DFT results

Crystal & Functional & Lattice parameter along the a axis [angstrom] \\
\hline
L21 Ru2VSi & BEEF-vdW & 5.942 \\